Computed values

| Compound | Case | Functional | Remark | Mean Born effective charge of Ge along a [e] | Mean Born effective charge of Ge along b [e] | Mean Born effective charge of Ge along c [e] | Mean Born effective charge of Ti along a [e] | Mean Born effective charge of Ti along b [e] | Mean Born effective charge of Ti along c [e] |
|---|---|---|---|---|---|---|---|---|---|
| anatase-phase TiO2 in which germanium replaces 3 of the titanium atoms in 8 formula units | single SQS, zero stress, space group P2, ideal anatase axes with a ≤ b | PBEsol on r2SCAN+rVV10 geometries | not checked against measurements | 4.94 | 4.94 | 4.48 | 5.70 | 5.70 | 5.36 |